Within HSE06, interstitial As in Si2N2O (space group Cmc21) (in the lowest form on its migration path) (remark: a rival form or path lies close; not checked against measurements) is found to have a trace of the relaxation volume tensor for q = +1, EF at the VBM of 6.7 Å^3 and a relaxation volume at charge +1, Fermi level at the bottom of the conduction band of 16.0 Å^3.
Within transition-state theory on r2SCAN+rVV10, the reaction O-AlMe(OiPr)* + H2O → O-Al(OH)(OiPr)* + CH4 (co-reactant's ligand exchange; following O-H* + AlMe2(OiPr) → O-AlMe(OiPr)* + CH4; the grafted Al is bonded to two O and one OH of the surface) on hydroxylated monoclinic ZrO₂(001) surface bearing 7.5 bridging OH per nm² (simulation box cross-sectional area: 1.07 nm2) (remark: this method missed its lab check on barriers) is found to have a decadic logarithm of the unimolecular rate constant (s⁻¹) for reaction of the adsorbed complex at 400 °C of 6.6.
A free-standing 1.78 nm thick (0001) film of Re (space group P63/mmc) (8 atomic layers) was studied in RPBE on rescaled r2SCAN geometries (remark: this method missed its lab check on elements' work functions), where its electron work function equals 4.74 eV.
Within r2SCAN, P on O's site in rhombohedral YOF (space group R-3m) is found to have a shortest P–O bond length, q = +7 of 1.53 angstrom, an off-center displacement of P (charge state +7) of 2.47 angstrom and an off-center displacement of P (charge state +5) of 2.39 angstrom.
Within HSE06-D3//r2SCAN+rVV10, HfCp(NMe2)3 adsorbed on Si(100)-(2×1), with one NH2 and one H on each dimer, and every NH2 on the same side of the row (molecular adsorbate, areal density 0.85 nm⁻²) (remark: not checked against measurements) is found to have an adsorption energy, negative when adsorption is favourable of -0.82 eV.
Within r2SCAN, hafnium-site boron (BHf) in monoclinic hafnia (space group P2₁/c) (relaxed off-site B, interstitial–vacancy-like configuration, defect charge +3) is found to have a smallest eigenvalue of the on-site force-constant matrix of B of 11.8 eV/Å², an intermediate principal on-site spring constant k_mid of boron of 34.8 eV/Å² and a largest eigenvalue of the on-site force-constant matrix of B of 47.4 eV/Å².
the aqueous cleavage of the In-O bond of In(OH)2(H2O)-OGa(OH)2(H2O) (a cluster model of an oxide of In, Ga, Zn or Sn, such as IGZO or ITO) by H3PO4 (3 further explicit waters, etchant at 1 mol/L, a path on which the metal first binds the new group) was studied in PBE0-D3(BJ)/SMD//B3LYP-D4 (remark: this method missed its lab check; the change with temperature is unreliable; the metal has fewer neighbors than in many solids, so may react far more easily than its film; the metal may hold too few waters; ωB97M-V's barriers on metals are below measured ones; forms with a further bridge, which can be much lower, were left out), where its log10 of the Eyring rate constant per bond (s⁻¹) at 80 °C and 1 M etchant equals 6.1 and its log10 of the Eyring rate constant per bond (s⁻¹) at 160 °C and 1 M etchant equals 7.3.
An O atom (bonded to 2 In and 1 Ga; 3.98 Å from the defect) at an O vacancy holding one H (charge -1; as H on metal; the missing O was bonded to 1 In and 2 Ga; nearest metals Ga at 1.6 Å, Ga at 1.6 Å, In at 2.3 Å, In at 3.4 Å and Ga at 3.6 Å) in non-crystalline In-Ga oxide of metal composition In:Ga = 1:1 was studied in r2SCAN (remark: not checked against measurements; a learned potential made the glass; metals trap two of the electrons, and in HSE06 such forms are almost never as stable as charge +1; without the cell's charged background, about 0.2 eV higher per unit of positive charge; with the core hole its sign may differ), where its initial-state O 1s core-level binding energy shift relative to the O average in the defect-free film equals -0.37 eV and its defect-induced initial-state shift in the O 1s binding energy of the same atom equals -0.08 eV.
In_Si near the a-SiO₂/a-InGaZnO₄ interface (2.1 Å deep in the a-SiO₂ layer measured from interface 2, bonded to 4 O) was studied in HISS (remark: one site in one model; includes a wider rearrangement of the stack; involves a charge at which the stack's own anions bond to each other; not converged with the cell's size; the same calculation in HSE06 missed its lab check), where its E(+1/-1) − EV, with EV of amorphous InGaZnO₄ equals 1.65 eV.
one O guest atom on a free-standing graphene sheet with a one-ring, six-atom pore whose 6 pore-edge carbons each hold one F was studied in transition-state theory on RPBE-D3(0) on r2SCAN+rVV10 geometries (remark: not checked against measurements; only between two bound sites, not for getting free; rough, by a factor of ten or more; no tunnelling), where its common logarithm of the rate per second of passage over the barrier through the sheet, from where it lands, at 25 °C equals -0.6 and its common logarithm of the rate per second of passage over the barrier through the sheet, from where it lands, at 400 °C equals 7.0.
An N atom (in C8H23N2Si; bonded to H, 2 C and Si; donating an H bond to O) of reacted SiH2(NEt2)2 (turned into C8H23N2Si (with H from the slab, on Ga and O)) on amorphous InGaZnO4 with 6.9 OH per nm² (coverage 0.43 per nm²) was studied in PBEsol ΔSCF on r2SCAN+rVV10 geometries (remark: not checked against measurements; one small patch, and a learned potential made the glass; the surface is metastable, as it has a lower form; other products may be lower), where its shift in N 1s binding energy relative to N bonded to 2 C and Si in the gas-phase SiH2(NEt2)2 molecule equals 0.76 eV.
The band of the O-H stretch of hydrogen-bonded OH bonded to Si (2 modes per cell) at the reacting site before the step B-O-H* + HfCl4 → B-O-HfCl3* + HCl (earlier: BCl3 binds at O-H and loses Cl as HCl, then H2O replaces the grafted group's Cl with OH, releasing HCl (twice)) on alpha-cristobalite SiO₂ (101) surface carrying 4.9 × 10¹⁴ single silanols/cm² (computational cell 1.6 nm² in area) was studied in PBEsol (remark: not checked against measurements; rough, from few k-points), where its absolute IR intensity A per cell (E ∥ surface, both directions summed) equals 2000 km/mol.
Within r2SCAN on HSE06 geometries, Mn on Ga's site next to Sc on Ga's site in wurtzite GaN (space group P63mc) (charge -1, spin 5/2, about Cs symmetry, nucleus: Ga with 4 N at 1.91 to 1.96 Å, 3.21 Å from the atom with the most spin, mean of 4 alike) (remark: the isotropic part lacks core polarization; in a test radical the isotropic part was over 25% off the all-electron value) is found to have a ⁶⁹Ga isotropic hyperfine coupling of 11.9 MHz and a ⁶⁹Ga anisotropic hyperfine parameter b (A∥ = a + 2b) of 0.59 MHz.
Zinc-site vanadium in ordered Mg₀.₅Zn₀.₅Se (space group P-4m2) (atomically ordered alloy) was studied in HSE06 (remark: this method missed its lab check), where its highest stable charge state equals 1 e and its lower limit of the stable charge states equals 0.00 e.
Aluminum-site sodium (NaAl) in α-aluminum oxide (space group R-3c) (charge state +1, total spin 3/2, approximate point group C3) was studied in PBEsol on HSE06 geometries (remark: the ground state is unsure), where its spin population summed over all Al atoms equals -0.01 electrons, its spin population summed over all Na atoms equals 0.03 electrons and its spin population summed over all O atoms equals 2.98 electrons.
Within HSE06 on r2SCAN geometries, BP (F-43m) with 6.25% of the B atoms replaced by Be (2.7×10²¹ cm⁻³) (periodic neutral impurities, r2SCAN lattice of the undoped host, spin-orbit coupling neglected) (remark: this method missed its lab check) is found to have an optical (conductivity) effective mass of holes of 0.440 m0 and an unscreened free-carrier plasma energy of 2.90 eV.
A Ga atom (bonded to 4 O; 3.04 Å from the defect) at interstitial H (charge -1; as H on metal; nearest metals Ga at 1.5 Å, Ga at 2.8 Å, Ga at 3.0 Å, Ga at 3.3 Å and In at 3.4 Å) in non-crystalline In-Ga oxide of metal composition In:Ga = 1:2 was studied in HSE06 on r2SCAN geometries (remark: such values missed their lab check; a learned potential made the glass; usually not the lowest form at this charge; the sign means little, as η is near 1), where its ⁷¹Ga QCC (C_Q) equals 20.8 MHz.
Within optB88-vdW//rev-vdW-DF2, the reaction Al(EtCp)(CH3)2* → Al(EtCp)(CH3)* + CH3* on Al/Ni-terminated NiAl(110) (remark: the same calculation in rev-vdW-DF2 missed its lab check; an adsorbate's ring lies on the surface, and has nearly left its metal; the top lies below the separated reactants or products) is found to have an activation energy from the adsorbed reactant of -0.04 eV.
Within RPBE at r2SCAN's lattice, N on O's site next to Y on Zr's site in HfZrO4 (space group Pc) (polar orthorhombic phase, Hf and Zr in alternate (001) planes, charge +2, at a 3-fold site of O, C1 symmetry, local vibrational mode: the only one) (remark: its lab check passed, but had no case like this; the structure may be metastable in r2SCAN) is found to have a vibrational frequency in the harmonic approximation of 913 cm⁻¹.
A Zn atom (neighbours O at 1.87, 1.94 and 1.96 Å; nearest metal Zn at 2.85 Å; 2.32 Å from the defect) at interstitial H (charge +1; as a hydroxyl; nearest metals Zn at 2.3 Å, Zn at 2.3 Å, Ga at 2.4 Å, Zn at 2.5 Å and Ga at 3.0 Å) in amorphous Ga-Zn oxide (Ga:Zn = 1:1) was studied in LAK ΔSCF on r2SCAN geometries (remark: not checked against measurements; a learned potential made the glass; without the cell's charged background, about 0.2 eV higher per unit of positive charge), where its Zn 2p binding energy relative to the average for zinc in the defect-free film equals 0.89 eV.
Within PBEsol, polar Pca2₁ Hf₀.₇₅Zr₀.₂₅O₂ containing Sr on 3.12% of cation sites together with compensating O-site vacancies on 1.56% of O sites (zero stress, single Hf₂₃Zr₈SrO₆₃ SQS cell, homogeneous polarization switching with polar and spacer layers interchanged) (remark: the same calculation in r2SCAN+rVV10 missed its lab check; another path to the same state is lower; real films switch at far lower fields) is found to have a theoretical intrinsic coercivity from the steepest slope of the polarization-reversal path, forward of 16.1 MV/cm and an intrinsic coercive field for backward switching, from the steepest slope of the energy path of 14.4 MV/cm.
A Zn atom (bonded to 4 O; 3.32 Å from the defect) at an O vacancy holding one H (charge -1; as H on metal; the missing O was bonded to 3 Ga; nearest metals Ga at 1.5 Å, Ga at 1.9 Å, Ga at 2.0 Å, Zn at 2.5 Å and Zn at 3.4 Å) in non-crystalline Ga-Zn oxide of metal composition Ga:Zn = 1:2 was studied in LAK on r2SCAN geometries (remark: such values missed their lab check; a learned potential made the glass; it may ionize in a larger cell; metals trap two of the electrons, and in HSE06 such forms are almost never as stable as charge +1), where its nuclear quadrupole coupling constant C_Q of ⁶⁷Zn equals 17.8 MHz.
interstitial H in amorphous In-Sn-Zn oxide (In:Sn:Zn = 1:1:1) (18 sampled sites that can trap electrons, Fermi level at the conduction band minimum) was studied in HISS (remark: a learned potential made the glass; not checked against measurements), where its fraction of sites with stable charge state +1 equals 100 %.
W on Ta's site in TaN (space group P-62m) (the lowest of the inequivalent sites) was studied in r2SCAN (remark: not checked against measurements; may not be converged with the cell's size), where its defect formation energy of dissolved W, chemical potentials fixed by bulk W and bulk Ta equals 2.00 eV.
Within r2SCAN, P on Si's site with added H near the interface of SiO2 on Si0.75Ge0.25(001) strained to Si (Si₀.₇₅Ge₀.₂₅ side of interface 1, d = 3.5 Å) (remark: one site in one model; not checked against measurements) is found to have a H binding energy at fixed charge state q = +1 (free-atom reference, positive = bound) of 0.99 eV.
Within HSE06 on r2SCAN geometries, an In atom (bonded to 6 O; 3.96 Å from the defect) at interstitial H (charge -1; as H on metal; nearest metals Ga at 1.7 Å, In at 2.0 Å, Ga at 2.6 Å, In at 3.6 Å and Ga at 3.7 Å) in non-crystalline In-Ga oxide of metal composition In:Ga = 3:1 (remark: such values missed their lab check, which had only other elements; a learned potential made the glass; usually not the lowest form at this charge) is found to have a ¹¹⁵In nuclear quadrupole coupling constant (C_Q) of -181 MHz.
Within r2SCAN with semicore states, an O atom (bonded to 4 In at 2.10 to 2.44 Å) in amorphous In-Ga-Zn-O (In:Ga:Zn = 10:1:1) (quenched sample no. 7, free of defects) (remark: such values missed their lab check; a learned potential made the glass) is found to have a nuclear quadrupole coupling constant C_Q of ¹⁷O of -1.82 MHz.
Within harmonic transition-state theory on rev-vdW-DF2, the reaction Ru(cymene)(chd)* → Ru(cyclo[C(CH(CH2)(CH3))CHCHC(CH3)CHCH])(chd)* + H* on Ru(10-15) precovered with 0.6 cymene per nm² (1.69 nm² cell, chd: 1,3-cyclohexadiene, cymene: p-cymene) (remark: this method missed its lab check on clean surfaces' barriers; the search may have missed a lower arrangement of the layer; may be too fast, as any rise to the separated fragments isn't counted) is found to have a common logarithm of the reaction probability per surface collision from the gas phase at 300 °C, layer blocking not included of 0.0.
Within r2SCAN, C on As's site next to C on As's site in cubic BAs (space group F-43m) (charge 0, Cs symmetry, local vibrational mode: the 7th highest of 12 found about its light atoms, in a phonon gap) (remark: its lab check passed, but had no case like this; the structure may be metastable in r2SCAN; a nearby empty level may soften the modes too much; further local modes may be missing) is found to have a Δω_harm (¹²C→¹³C at both defect C atoms) of -6.0 cm⁻¹.
Cr migration by the interstitial mechanism in rutile GeO2 (space group P42/mnm) (path: the lowest for long-range travel along one line, charge +3) was studied in r2SCAN (remark: a rival form or path lies close; the supercell may bias an open shell's anisotropy; not checked against measurements), where its lowest principal component of the activation elastic dipole tensor, transition state minus the orientation average of the ground state (positive if the crystal expands) equals -10.7 eV, its intermediate principal value of the saddle-point elastic dipole tensor relative to the orientation-averaged ground state (positive = expansive) equals 6.6 eV and its highest principal value of the activation elastic dipole tensor (saddle point minus orientation-averaged ground state, positive for expansion) equals 16.1 eV.
A Zn atom (bonded to 4 O; 3.55 Å from the defect) at an O vacancy holding one H (charge -1; as H on metal; the missing O was bonded to 1 In, 1 Ga and 1 Zn; nearest metals Ga at 1.8 Å, Zn at 2.1 Å, In at 2.6 Å, Zn at 3.0 Å and Ga at 3.2 Å) in amorphous In-Ga-Zn-O (In:Ga:Zn = 1:2:1) was studied in HSE06 on r2SCAN geometries (remark: such values missed their lab check; a learned potential made the glass; it may ionize in a larger cell; metals trap two of the electrons, and in HSE06 such forms are almost never as stable as charge +1; the sign means little, as η is near 1), where its nuclear quadrupole coupling constant C_Q of ⁶⁷Zn equals -19.8 MHz.
AlP (F-43m) with 6.25% of the Al atoms replaced by Cd (1.5×10²¹ cm⁻³) (periodic neutral impurities, r2SCAN lattice of the undoped host, spin-orbit coupling neglected) was studied in LAK on r2SCAN geometries (remark: not checked against measurements), where its height of the valence-band maximum (VBM) above the Fermi energy equals 0.152 eV and its conduction band edge energy measured from the Fermi level equals 2.410 eV.